Simulation summary

formula	space group	theory	result
Lu<sub>3</sub>Y<sub>2</sub>Ge<sub>3</sub>	No. 38	r²SCAN	atomic volume 24 Å^3/atom
Y2Pt	Pnma	LDA	magnetic moment 0.0 μ_B/atom
Si12O23	C2	r²SCAN	minimum CB to CB+1 separation ΔE<sub>min</sub> around the CBM 0.19 eV; minimum VB1–VB2 splitting over states near the VBM 1.57 eV; absolute CBM offset between spin channels 0.00 eV; depth of the highest opposite-spin valence state below the valence band maximum 0.00 eV; averaged effective mass of the heavier carrier type (electron or hole) 0.95 m0; ⟨m*⟩(heavier carrier)/⟨m*⟩(lighter carrier) 1.10
PtGeS	No. 29	r²SCAN with spin-orbit coupling	valence-band-edge spin splitting calculated with r²SCAN 32 meV; conduction-band-edge spin splitting calculated with r²SCAN 74 meV; ΔE<sub>valley</sub> (VBM, r2SCAN) 0.000 meV